First-principles data

scheelite-type PbMoO4 by r2SCAN => crystal density 6.79 g/cm^3, energy above the lowest-energy combination of other phases -87 meV/atom, cohesive energy 5.28 eV atom⁻¹ [lab value: density = 6.95 g/cm³ (tetragonal 4/m, single crystal)]
TaO2(ClO2) (#4) by PBEsol => crystal density 5.31 g/cm^3
Ga2(NH2)Cl4 (#1) by r2SCAN+D4 => crystal density 2.75 g/cm^3, energy above the lowest-energy combination of other phases 33 meV/atom
ZrRuSb (#186) by r2SCAN => crystal density 8.82 g/cm^3, energy above the lowest-energy combination of other phases 109 meV/atom, cohesive energy 5.44 eV atom⁻¹, Fermi-level density of states 0.69 per eV per atom
BaNiP2 (#63) by r2SCAN => crystal density 4.84 g/cm^3, energy above the lowest-energy combination of other phases 35 meV/atom, cohesive energy 4.27 eV atom⁻¹, Fermi-level density of states 0.06 per eV per atom
Sr3In4Pb (#63) by r2SCAN+rVV10 => crystal density 6.22 g/cm^3, energy above the lowest-energy combination of other phases 14 meV/atom, cohesive energy 3.08 eV atom⁻¹, Fermi-level density of states 0.19 per eV per atom
RhBO3 (#182) by r2SCAN => crystal density 5.87 g/cm^3, energy above the lowest-energy combination of other phases 87 meV/atom, cohesive energy 5.70 eV atom⁻¹
SrPbCl4 (#31) by r2SCAN+rVV10 => crystal density 4.73 g/cm^3, energy above the lowest-energy combination of other phases -1 meV/atom, cohesive energy 3.91 eV atom⁻¹
NaNbO2F2 (#7), no spin by r2SCAN+rVV10 => crystal density 3.96 g/cm^3, cohesive energy 5.64 eV atom⁻¹
GaSi6SCl (#156) by vdW-DF-cx => crystal density 2.57 g/cm^3
CaNiBN (P4/nmm) by r2SCAN+rVV10 => crystal density 4.44 g/cm^3, energy above the lowest-energy combination of other phases -68 meV/atom, cohesive energy 5.57 eV atom⁻¹, Fermi-level density of states 0.12 per eV per atom [lab value: density = 4.309 g/cm³ (tetragonal, from X-ray cell)]
SnP3 (#166) by r2SCAN => crystal density 4.13 g/cm^3, energy above the lowest-energy combination of other phases 5 meV/atom, Fermi-level density of states 0.21 per eV per atom [lab value: density = 4.1 g/cm³ (273 K)]